DFT results

compound & space group & case & functional & remark & computed band gap [eV] \\
\hline
SrMgSn & Pnma & (100) surface, 8.1 Å film & HSE06 & doubtful: the gap is so narrow that the bands may be crossed or inverted & 0.1 \\